Computed values

m-HfO₂(010) between two W(110) contacts (5.6 extra O/nm²), O atom (bonded to 1 Al at 1.87 Å, 2 Hf at 2.06 to 2.15 Å and 1 W at 2.59 Å; bonded to the added Al; 1.7 Å into the monoclinic HfO2(010) from the electrode's outer plane) at Al on W's site (in the electrode's outer plane) in a stack by PBEsol ΔSCF on r²SCAN geometries (remark: atoms' shifts narrowly missed their lab check; one small model of the interface; the oxide's binding energies are probably too high) → BE(O 1s) from the Fermi level after calibration against a single measured line 530.93 eV
bare Co(0001) surface, O atom (in OH; bonded to H, and to 3 Co of the surface; one of 2 alike) of reacted H2O2 (split into 2 × OH (on Co)), surface concentration Γ = 1.19 nm⁻² by r²SCAN ΔSCF on r²SCAN+rVV10 geometries (remark: other products may be lower) → O 1s core-electron binding energy (CEBE) from E_F on a scale anchored to one measured line 531.56 eV
α-cristobalite SiO₂(101) surface with 4.9 single silanol groups per nm², O atom (in BCl3HHfO2; bonded to B and Hf; accepting an H bond from O) of the adsorbed product of the step B-O-H* + HfCl4 → B-O-HfCl3* + HCl (earlier: BCl3 binds at O-H and loses Cl as HCl, then H2O replaces the grafted group's Cl with OH, releasing HCl (twice)), surface concentration Γ = 0.61 nm⁻² by r²SCAN ΔSCF on r²SCAN+rVV10 geometries (remark: its lab check passed, but had no case like this; the product may have lower forms) → oxygen 1s ionisation energy referred to the adsorbate-free surface's vacuum level after calibration against a single measured line 537.19 eV, O 1s core-level shift with respect to the substrate line -0.78 eV, ΔBE_initial(O 1s) vs. substrate peak -0.39 eV, O 1s final-state shift vs. the substrate line -0.39 eV
bare NiAl(110), O atom (bonded to C, and to Al of the surface) of intact adsorbed acetic acid, coverage 1.08 per nm² by RPBE ΔSCF on r²SCAN+rVV10 geometries (remark: its lab check passed, but had no case like this; at best metastable, as a reacted form is lower) → O 1s core-electron binding energy (CEBE) from E_F on a scale anchored to one measured line 532.61 eV